tetragonal La₂Pt₃RhSi₄ (#115)
functional: BEEF-vdW
remark: doubtful: it includes the strain energy of another functional's geometry
formation energy from the elements: -1.06 eV atom⁻¹

tetragonal CoIrLaSi₂ (#119)
functional: MACE-MPA-0 (machine-learned potential)
formation energy from the elements: -0.89 eV atom⁻¹

SrCaN4 (C2)
functional: HSE06
remark: doubtful: it includes the strain energy of another functional's geometry
formation energy from the elements: -0.32 eV atom⁻¹

trigonal Hf₅W₄ (#164)
functional: PET-OMat-S (machine-learned potential)
formation energy from the elements: 0.12 eV atom⁻¹